Simulation summary

Calculations on an As_O center (next to 1 Nb and 2 W) in Nb2WMoO8 [#47] (with 6.25% arsenic) with GGA-PBE yield a mean density of states in a window of roughly ±0.4 eV centred on EF of 0.445 states/eV per atom.
With GGA-PBEsol, we obtain for an Al_Sn center in SiSn [#166] (with 25% aluminum) a mean density of states in a window of roughly ±0.4 eV centred on EF of 0.258 states/eV per atom.
Calculations on a Cd_Al center in Nb2AlC MAX phase [#194] ((0001) biaxial strain ε∥ = -0.75% (ordered-cell indexing), 1 of 8 sublattice sites) with GGA-PBE yield a mean density of states in a window of roughly ±0.4 eV centred on EF of 0.387 states/eV per atom.
With GGA-PBE, we obtain for a Ti_W center (next to 2 C and 4 N) in Nb2W2CN3 [#6] (1-in-6 replacement) a mean density of states in a window of roughly ±0.4 eV centred on EF of 0.112 states/eV per atom.